Formula; Space group; Theory; Result
hexagonal Hf₄AlN₃; P6₃/mmc, no. 194; PW91; density of states within about 0.4 eV of the Fermi level 0.223 states/eV per atom
tetragonal FeCoNi; I4mm, no. 107; PET-OMat-S (machine-learned potential); lowest optical phonon at the zone centre (negative if imaginary) 146.5 cm⁻¹